DFT results

According to transition-state theory on r2SCAN+rVV10, the etch step *TiBr3 + *Br → TiBr4(g) (the Ti is an adatom, and takes Br from the terrace) on Br-covered Ti(0001) (3.4 Br atoms per nm² on the terrace) (1.19 nm² cell) (remark: not checked against measurements; r2SCAN+rVV10's magnetism here may be an artefact; the products lie above the transition state; the saddle may be that of another motion) has a log10 of the rate constant of crossing the barrier in s⁻¹ (from an intermediate, 25 °C) of 5.6, a log10 of the rate constant of crossing the barrier in s⁻¹ (from an intermediate, 250 °C) of 8.5 and a log10 of the rate constant of crossing the barrier in s⁻¹ (from an intermediate, 600 °C) of 10.0.